Computed values

Formula  Theory  Remark  k_hop per path along the easiest direction (T = 25 °C) [s⁻¹]  k_hop per path along the easiest direction (T = 100 °C) [s⁻¹]  k_hop per path along the easiest direction (T = 250 °C) [s⁻¹]  k_hop per path along the easiest direction (T = 400 °C) [s⁻¹]
single bismuth atom on the (100) face of copper  transition-state theory on r²SCAN+rVV10  this method missed its lab check on barriers  800  60000  8.2e+06  1.3e+08